Q: What does mTASK give for ScNi2P2(100) surface in I4/mmm, no. 139 (5.6 Å film)?
A: The workfunction is 3.85 eV.

Task: estimate the LDA result for r-TiAl2(001) surface (18.1 Å film).
Answer: workfunction 4.39 eV